{"formula": "the gas-phase dissociation Ir(acac)(CO)⁺ → Ir(CO)⁺ + acac", "case": "acac: acetylacetonato", "xc": "ωB97M-V//ωB97X-D3(BJ)", "remark": "not checked against measurements", "dissociation energy at 0 K [eV]": 4.59}
{"formula": "methylated amorphous SiO2 with 2.8 Si-CH3/nm² and 1.4 OH/nm² (model of SiOCH)", "case": "reaction OH* + CF3C2H4SH → C3H4F3S* + H2O, 1.45 nm² surface unit cell, gas-phase pressure of 10 Pa", "xc": "transition-state theory on HSE06-D3(BJ)//r2SCAN+rVV10", "remark": "not checked against measurements; one patch of a glass that a learned potential made; the slab may have a lower form", "Arrhenius activation energy of desorption of the gaseous product (250 °C) [eV]": 0.22, "log10 of the rate constant of desorption of the gaseous product in s⁻¹ (250 °C)": 12.3}
{"formula": "MoO(CH3)Cl2(ads) → MoO(CH3)Cl(ads) + Cl(ads) on the Mo(110) surface", "xc": "optB88-vdW//rev-vdW-DF2", "remark": "this method puts whole depositions too far uphill; a bond is so stretched that an adsorbate may be little more than its pieces", "reaction energy (each species adsorbed separately) [eV]": -0.39}
{"formula": "non-crystalline Si4O5N2", "case": "reaction Si-N + H2O → Si-OH + H-N of one molecule with one Si-N bond, single representative site, d(Si–N) = 1.73 Å, attacked Si coordination: 2 O + 2 N, leaving N coordination: 3 Si, ∠Si–N–Si = 107° and 129° to the breaking bond", "xc": "rev-vdW-DF2 on r2SCAN+rVV10 geometries", "remark": "barely checked against measurements; a learned potential made the glass; probably about 0.2 eV too low, to judge by coupled cluster on molecules; the attacked bond doesn't fully break", "transition-state energy (relative to the free gas and the empty glass) [eV]": 1.31}
{"formula": "RuI* → Ru* + I* on Ru(0001)", "xc": "harmonic transition-state theory on rev-vdW-DF2", "remark": "this method missed its lab check on barriers; a pose with a barely broken bond is lower; an earlier saddle may be higher", "log10 of the forward rate constant in s⁻¹ (200 °C)": 12.2, "log10 of the forward rate constant in s⁻¹ (300 °C)": 12.2, "log10 of the forward rate constant in s⁻¹ (400 °C)": 12.2}
{"formula": "HfSiO4", "sg": "I41/amd", "case": "vacancy of O next to interstitial H, charge 0, spin 1/2, about Cs symmetry, nucleus: O with 1 Si at 1.62 Å and 2 Hf at 2.10 to 2.25 Å, 5.74 Å from the atom with the most spin", "xc": "HSE06", "remark": "this charge is never the stable one", "net p spin on the atom (in its PAW sphere) [electrons]": 0.003}
{"formula": "gas-phase EI fragmentation pathway TaO(NH2)2 + e⁻ → [TaO(NH2)]⁺ + NH2 + 2e⁻", "xc": "ωB97M-V//ωB97X-D3(BJ)", "remark": "not checked against measurements", "thermochemical threshold energy at 0 K [eV]": 11.89}
{"formula": "amorphous In-Ga-Zn oxide (In:Ga:Zn = 4:1:1)", "case": "O atom (bonded to 2 In and 1 Ga at 1.84 to 2.07 Å), defect-free, quenched sample 2", "xc": "HSE06 on r2SCAN geometries", "remark": "such values missed their lab check; a learned potential made the glass", "quadrupole coupling C_Q of ¹⁷O [MHz]": 5.49}
{"formula": "amorphous InGaZnO4 (cooled at 3 K/ps)", "case": "O atom (bonded to 2 In, 1 Ga and 1 Zn; to 2 In and 1 Ga without the defect; 3.56 Å from the defect) at interstitial H (charge -1; as a hydroxyl; nearest metals Ga at 2.4 Å, Zn at 2.6 Å, Ga at 2.6 Å, In at 2.7 Å and In at 2.9 Å)", "xc": "HSE06 on r2SCAN geometries", "remark": "such values missed their lab check; a learned potential made the glass; metals trap two of the electrons, and in HSE06 such forms are almost never as stable as charge +1; includes a lasting rearrangement of the glass", "quadrupole coupling C_Q of ¹⁷O [MHz]": -1.93}
{"formula": "monoclinic (P21/c) ZrO2 with Al on 12.5% of the cation sites, Ge on 6.25% of the cation sites and compensating vacancies on 3.12% of the O sites", "case": "stress-free, one quasi-random Zr26Al4Ge2O62 cell", "xc": "r2SCAN+rVV10", "monoclinic angle [degrees]": 98.8, "volume per cation site [Å³]": 34.13}
{"formula": "8-cation-layer unsupported (100) slab of anatase TiO2 (space group I41/amd)", "case": "(2×1) cell, 2 NH3(ads)/72 Å² on each side", "xc": "r2SCAN+rVV10", "remark": "not checked against measurements; these methods wrongly put other TiO2 phases below rutile", "energy relative to the bulk rutile (P42/mnm) phase and free NH3 at 0 K [meV per cation]": 153.9, "energy of the crystal that it was cut from relative to the bulk rutile (P42/mnm) phase [meV per cation]": -4.3}
{"formula": "gaseous GeMe3F", "case": "name: fluorotrimethylgermane", "xc": "PBE0-D3(BJ)//ωB97X-D3(BJ)", "remark": "not checked against measurements", "vertical ionization energy [eV]": 10.38, "adiabatic ionization energy [eV]": 9.49}
{"formula": "(2×1) Si0.5Ge0.5(100) with one hydrogen atom chemisorbed on each atom of the surface dimers", "case": "etch step (*Ge)2SiH2 → the surface without it + SiH2(g) (SiH2 leaving; once the site has reacted with 1 H2), reacting Si: initial d(Si-H) = 1.49, 1.49 Å, d(Si-Ge) = 2.38, 2.38 Å, 2.38 Å bond broken, 1.22 nm² supercell", "xc": "r2SCAN+rVV10", "remark": "its k-points omit Γ, so the gap may be too wide; one random arrangement of the alloy", "highest occupied level of the slab (before the step, relative to vacuum) [eV]": -5.06, "lowest unoccupied level of the slab (before the step, relative to vacuum) [eV]": -3.34, "highest occupied level of the slab (after the step, with any gaseous product gone, relative to vacuum) [eV]": -5.17, "lowest unoccupied level of the slab (after the step, with any gaseous product gone, relative to vacuum) [eV]": -4.45}
{"formula": "reaction Al(CH3)2(Cp)* → Al(CH3)2* + (Cp)* on Al/Sc-terminated Al3Sc(111)", "xc": "RPBE//rev-vdW-DF2", "remark": "this method puts whole depositions too far uphill", "reaction energy (each species adsorbed separately) [eV]": -1.09}
{"formula": "ZrNiGa", "sg": "P-62m, no. 189", "case": "r2SCAN-optimized geometry", "xc": "r2SCAN + spin-orbit coupling", "ballistic conductance per area (across the (0001) plane) [×10¹⁵ S/m²]": 0.573, "ballistic conductance per area (across the (10-10) plane) [×10¹⁵ S/m²]": 0.0843, "ballistic conductance per area (across the (11-20) plane) [×10¹⁵ S/m²]": 0.0852, "ballistic conductance per area (across the (10-11) plane) [×10¹⁵ S/m²]": 0.495}
{"formula": "gas-phase reaction TaClBr3⁻ → TaClBr2 + Br⁻", "xc": "ωB97M-V//ωB97X-D3(BJ)", "remark": "not checked against measurements; a ground state's spin is unsure", "dissociation energy at 0 K [eV]": 2.62}